crystal; space group; functional; result
RaSr₃Ti₄O₁₂; P4/mmm; r²SCAN; "shortest Ti–O distance 1.93 Å; shortest Sr–O distance 2.74 Å; shortest Ra–O distance 2.79 Å"
Sc₅PS₅; C2/m; r²SCAN; "shortest Sc–S distance 2.53 Å; shortest Sc–P distance 2.57 Å"
KLiPuCl₆; P3̄1c; r2SCAN+rVV10; "shortest Li–Cl distance 2.56 Å; shortest Pu–Cl distance 2.60 Å; shortest K–Cl distance 3.08 Å"
Na₃U₄O₁₂; R3̄; r2SCAN+U; "shortest U–O distance 2.08 Å; shortest Na–O distance 2.38 Å"
TiBe₃; R3̄m; r²SCAN; "minimum Be–Be interatomic distance 2.15 Å; shortest Ti–Be distance 2.59 Å"
CaRhPtGa₂; P4/nmm; r²SCAN; "shortest Rh–Ga distance 2.46 Å; shortest Pt–Ga distance 2.49 Å; shortest Ca–Rh distance 3.19 Å"
Tl₂NiCrF₆; I4/mmm; r2SCAN+U; "shortest Cr–F distance 1.98 Å; shortest Ni–F distance 2.03 Å; shortest Tl–F distance 2.92 Å"
Ba₃IrO₆; Fm3̄m; r²SCAN; "shortest Ir–O distance 1.92 Å; shortest Ba–O distance 2.48 Å"
RbIBrF; R3m; r2SCAN+rVV10; "shortest I–F distance 2.21 Å; shortest I–Br distance 2.62 Å; shortest Rb–F distance 2.77 Å"
YIrSbO; P4/nmm; r²SCAN; "shortest Y–O distance 2.29 Å; shortest Ir–Sb distance 2.59 Å"
C6H4Cl2MnN2; P21/c; r2SCAN+rVV10; "shortest C–H distance 1.08 Å; shortest C–N distance 1.16 Å; minimum C–C interatomic distance 1.38 Å; shortest Mn–N distance 2.22 Å; shortest Mn–Cl distance 2.46 Å"
ZnNi₂O₄; I4₁/a; r2SCAN+U; "shortest Ni–O distance 1.89 Å; shortest Zn–O distance 1.95 Å"